DFT results

## wurtzite-derived magnesium germanium nitride
r2SCAN results
elastic constant C44: 99.3 GPa
elastic constant C55: 77.6 GPa
elastic constant C66: 106 GPa